Simulation summary

cesium potassium sodium antimonide (Cs₃K₂NaSb₂) (P3m1) was studied in GGA-PBE, where its net magnetization equals 0.0 μB per atom.
RaAg4Sn2Sb2 (I4/mmm) was studied in r²SCAN+rVV10, where its volume equals 25 Å3/atom.
Hf3Al4C6 (R-3m) was studied in r²SCAN, where its volume equals 12 Å3/atom.
Br1 I7 Ta2 (Cm) was studied in r²SCAN+rVV10, where its volume equals 35 Å3/atom.
BaFeOSI (C2/m) was studied in r²SCAN, where its volume equals 29 Å3/atom.
nitrogen dioxide (R3m) was studied in DD-RSH-CAM, where its calculated energy by which the lowest direct gap exceeds the band gap with the DD-RSH-CAM functional equals 0.39 eV.
Within HSE, Ag1 Sb1 Sn3 Te5 (P3m1) is found to have a calculated band gap of 0.3 eV.
Within r²SCAN, sodium iron titanium oxide (NaFe₂TiO₆) (C2) is found to have a formation energy per atom of -2.1 eV per atom.
europium vanadium osmium silicide (EuV₂Os₄Si₂) (I4/mmm) was studied in r²SCAN, where its volumetric mass density equals 12.59 g/cm³, its ΔE vs. competing phases equals -7 meV per atom, its cohesive energy of the solid equals 6.43 eV per atom and its electronic DOS g(E_F) equals 0.47 per eV per atom.
Fe2CoAs (P4/mmm) was studied in r²SCAN, where its highest magnetic moment on any atom equals 2.98 Bohr magnetons, its saturation magnetisation μ_0M_s equals 1.79 T, its absolute DOS spin polarization at E_F equals 62 % and its lowest energy among non-FM spin configurations, referenced to FM equals 5 meV per magnetic atom.
Within r²SCAN, K1 O8 P2 Ru1 (C2/m) is found to have a net magnetization of 0.0 μB per atom.
Al2 Ca1 O6 Si1 (C2) was studied in GGA-PBE, where its volumetric mass density equals 3.33 g/cm³, its ΔE vs. competing phases equals 16 meV per atom and its cohesive energy of the solid equals 6.20 eV per atom. Experimentally, Al2 Ca1 O6 Si1 (phase not stated) has a density of 3.438 g/cm³ (298 K).